crystal  space group  system  lab value  functional  remark  result
MgRhCuAu  Pmmm  (010) slab, RhCu-terminated, with MgAu beneath  -  DFT-r2SCAN  -  work function Φ 4.8 eV
Sr2ScGaS5  Cmc21  La substitutional on Sr, site 4a at 0 0.13 0.36, in the growth that favours it most  -  r2SCAN with HSE06 band edges  further charges may be stable  defect formation enthalpy with the Fermi energy at midgap -0.53 eV
bixbyite Y2O3  -  diffusion of interstitial Cu, q = +1  -  RPA+ on HSE06's orbitals  The test that the top is a first-order saddle didn't settle; this method missed its lab check  3D migration barrier 0.70 eV
Ag2CdO4  I41/a  Cl substitutional on O  -  DD-RSH-CAM  further charges may be stable  charge-state transition level (0/+) referenced to the VBM 1.83 eV; charge-state transition level (0/+) under the CBM 0.74 eV
MgPSeS2  C2/m  P vacancy defect, in the growth that favours it most  -  r2SCAN+rVV10 with HSE06 band edges  -  defect formation enthalpy with the Fermi energy at midgap 2.47 eV
(Nb0.9375Fe0.0625)2O5  C2/c  chemically disordered alloy  -  DFT-r2SCAN  -  ΔHf -2.8 eV per atom
Y2Mo4O15  P21/c  Mg substitutional on Y  -  r2SCAN with HSE06 band edges  -  emission bandwidth at 300 K for electron capture by a center of charge 0 0.76 eV
BaPdTeO6  P312  Ba on Pd's site  -  r2SCAN with HSE06 band edges  further charges may be stable  zero-phonon transition energy for electron capture by the q = -1 defect 1.60 eV; relaxation energy for electron capture in charge state -1 0.81 eV; mean phonon energy ħω for electron capture at q = -1 50 meV; S (Huang–Rhys, lower bound) for e⁻ capture at q = -1 16.4; classical NMP barrier (e⁻ capture, initial charge state -1) 0.19 eV; emission peak energy for radiative electron capture in charge state -1 0.79 eV
IrBrCl2  C2/m  -  -  r2SCAN+rVV10  -  Ir–Cl nearest-neighbor distance 2.35 Å; Ir–Br nearest-neighbor distance 2.48 Å
Nb2O2(SO4)3  Pna21  C substitutional on O, site 4a at 0.21 0.47 0.04  -  r2SCAN with HSE06 band edges  -  charge-state transition level (2−/−) referenced to the VBM 4.53 eV; charge-state transition level (2−/−) under the CBM 0.22 eV
Fe3O4  Imma  (011) surface, ending in half a plane of Fe over Fe and 4 O  Fe3O4 (magnetite, Fd-3m): work function = 5.2 eV (approximate value)  DFT-r2SCAN  -  work function Φ 4.2 eV
Zr9Mo4B  P63/mmc  (10-11) surface, ending in half a plane of Mo over Zr  -  DFT-r2SCAN  -  mean of the two principal surface stresses (tension positive) 1.9 N/m